DFT results

1. ZrNi2Cu3 (P6/mmm): r2SCAN volume 13.1 Å3/atom